Computed values

## zinc blende BP, Niᵢ defect, charge +1, 1 unpaired electron, no free-carrier scattering, 1e20 defects/cm³, 300 K, relaxation-time approximation
r2SCAN + T-matrix and Boltzmann transport results
remark: this method missed its lab check on dopants that give free carriers; leaves out scattering by the defect's spin or reorientation; sensitive to a small gap between the defect's levels
cut-off frequency below which phonon modes account for 50% of the lattice heat conduction: 6.4 THz
phonon mean-free-path threshold below which 50% of heat conduction occurs: 98 nm

## the reaction SiH2I2* → SiH2I* + I* on Ru/Si-terminated CsCl-type RuSi(110) precovered with 12.3 O per nm², 0.97 nm² cell
r2SCAN+rVV10//rev-vdW-DF2 results
remark: the same calculation in rev-vdW-DF2 missed its lab check on clean surfaces' barriers; the layer has a lower arrangement that the search missed; the surface itself rearranges; counts from the reactant's rearranged layer; the search may have missed a lower arrangement of the layer; may include a further rebuilding of the surface; it binds differently on the clean surface; the clean surface's value is doubtful
ΔE_TS relative to the clean surface (gas-phase reference for both): 2.74 eV

## amorphous ZrO2 on amorphous Al2O3, O atom (bonded to 2 Zr at 1.94 to 1.96 Å with an angle of 164°; 2.5 Å from the defect's centre; 3.3 Å into the amorphous ZrO2 from the interface) at an O vacancy (charge +1; spin moment 1 μB; 5.7 Å into the amorphous ZrO2 from the interface) in a stack
HSE results
remark: one small model of the interface
ground-state intrinsic atomic orbital charge q_IAO of O: -0.73 e

## indium zinc oxide (amorphous, 1 In per 2 Zn), Zn atom (bonded to 4 O; 3.86 Å from the defect) at interstitial H (charge -1; as H on metal; nearest metals Zn at 1.6 Å, In at 2.2 Å, Zn at 2.4 Å, Zn at 3.1 Å and In at 3.3 Å)
HSE06 on r2SCAN geometries results
remark: such values missed their lab check; a learned potential made the glass; usually not the lowest form at this charge
⁶⁷Zn NMR quadrupolar coupling parameter C_Q: -30.3 MHz

## monoclinic HfO₂ (space group P2₁/c), Cuᵢ–Sn_Hf center, charge +1, atom: Cu with 4 O at 1.92 to 2.41 Å, 1 Sn at 2.54 Å and 3 Hf at 2.68 to 2.82 Å, part of the defect
PBEsol ΔSCF on r2SCAN geometries results
remark: such values missed their lab check, which had only other elements
Cu 2p BE shift referenced to the copper-on-hafnium defect with charge -3: 2.91 eV

## 3C-SiC (F-43m) containing 1.5×10²¹ cm⁻³ of substitutional S_C (3.12% of the C sublattice), periodic array of neutral dopants, at the undoped r2SCAN lattice, no spin-orbit coupling
LAK on r2SCAN geometries results
remark: not checked against measurements
height of the Fermi level above the conduction band bottom for rigid-band doping of the pure crystal to the same free-electron density: 0.940 eV
DOS at the Fermi level in the rigid-band approximation (undoped host, same electron density): 5.6e+21 per eV per cm³

## substitutional N_Si near the interface of SiO₂ with an Si(001) substrate, 1.5 Å into the Si from interface 2, at a site bonded to 2 O + 2 Si, Fermi level at the VBM of Si, against N2 molecules and Si
r²SCAN results
remark: one site in one model; a nearby site is lower; a lower state of another sort isn't counted; includes a wider rearrangement of the stack; its rebonding leaves an atom further out short of a bond; not checked against measurements
formation energy, charge state -1: 2.22 eV

## H₂(ads) on Rh(211) at a preadsorbed hfac coverage of 2.2 nm⁻², 1.78 nm² cell, hfac: hexafluoroacetylacetonate
rev-vdW-DF2 results
remark: it may split as it lands; the search may have missed a lower arrangement of the layer
net Bader charge of the adsorbate: 0.05 e
adsorption-induced work function change: -0.12 eV
highest adsorbate normal-mode frequency (harmonic approximation): 2420 cm⁻¹

## (101) face of alpha-cristobalite SiO₂ carrying 4.9 hydroxyls per square nanometre as single silanols, C atom (bonded to 3 H and C; one of 3 alike) of intact adsorbed Sc(MeCp)3, coverage 0.61 per nm²
r2SCAN ΔSCF on r2SCAN+rVV10 geometries results
remark: its lab check passed, but had no case like this; partly dissociated, with a bond stretched by over 18%
binding energy E_b of the carbon 1s level with respect to the vacuum level of the surface without adsorbates (calibrated to one measured line): 290.09 eV

## In₂O₃ glass, reaction In-O + H2 → In-H + H-O of one molecule with one In-O bond, at one 2.23 Å bond picked as typical, with the attacked In bonded to 6 O, and the leaving O to 4 In at angles of 101°, 103° and 114° to the bond
r2SCAN+rVV10 results
remark: barely checked against measurements; a learned potential made the glass; probably about 0.2 eV too low, to judge by coupled cluster on molecules; the search is unsure in glasses with a metal; reducing the cations instead may be far more favourable
relative TS energy ΔE_TS (w.r.t. the gas-phase reactant and guest-free glass): 1.75 eV

## Si dangling bond with three Si back-bonds in the near-interface region of Si(001) covered by HfSiO₄, 0.5 Å into the Si from interface 2, the lower (001) face of Si against HfSiO4, total charge 0, reaction: Si-F + H2O → Si-OH + HF
HISS + transition-state theory with a kT/h prefactor results
remark: one path at one site in one model; an end point may not be fully relaxed; not checked against measurements
lg(k_f/s⁻¹), ZPE-corrected, at 125 °C: 5.3
lg(k_f/s⁻¹), ZPE-corrected, at 400 °C: 8.6
log10(k_rev/s⁻¹) with zero-point energy correction at 125 °C: 4.4
log10(k_rev/s⁻¹) with zero-point energy correction at 400 °C: 8.1

## MoP (space group P6̄m2), freestanding 0.65 nm thick membrane with (112̄0) surface orientation, made, 4 atomic layers, with 5.6 F atoms/nm² adsorbed in an ordered layer on the top face, 300 K, current along [0001]
PBEsol on rescaled r2SCAN geometries results
remark: not checked against measurements
ballistic Landauer conductance per unit width at μ − E_F = -0.2 eV: 7.48 G₀/nm
ballistic Landauer conductance per unit width at μ − E_F = -0.1 eV: 7.89 G₀/nm
ballistic Landauer conductance per unit width at μ − E_F = +0.1 eV: 4.10 G₀/nm
ballistic Landauer conductance per unit width at μ − E_F = +0.2 eV: 4.95 G₀/nm

## gaseous AlCl(NH2), name: amidochloroaluminium
binary-encounter-Bethe (BEB) theory on G0W0 levels//ωB97X-D3(BJ) results
remark: this method missed its lab check
σ_max (total electron-impact ionization): 9.51 Å²

## bare Ru(0001), band of the rock of CH3 bonded to In (the higher in wavenumber of 2 such; one mode per cell) at the reacting site after the step InMe3 → InMe2* + Me*, 1.0 nm² cell
r2SCAN+rVV10 results
remark: not checked against measurements; the product may have lower forms
infrared band strength per cell for out-of-plane polarisation: 30 km/mol

## SiCl2 adsorbed on Mo/Si-terminated tetragonal MoSi2(110)
rev-vdW-DF2 results
remark: this method missed its lab check on binding energies
G_ads (harmonic), 10 Pa, 200 °C: -1.21 eV
G_ads (harmonic), 10 Pa, 300 °C: -0.95 eV
G_ads (harmonic), 10 Pa, 400 °C: -0.69 eV

## single Al adatom on Al(111) with a 3:1 Al:Mo mixed surface layer
r2SCAN+rVV10 results
remark: not checked against measurements; the saddle is unconfirmed; the slab's magnetism may be an artefact; the added element's arrangement is assumed
E_d (hopping, easiest direction): 0.485 eV